Calculated properties

| formula | space group | theory | remark | result |
|---|---|---|---|---|
| monoclinic Ge2SSbScSe4 | Cm | HSE12+SOC | - | calculated band gap 1.07 eV |
| orthorhombic GeTa | Cmcm | MACE-MPA-0 (machine-learned potential) | doubtful: it relaxed to a cell whose proportions differ from the given one's by over 8% | volume 16.7 Å³ per atom |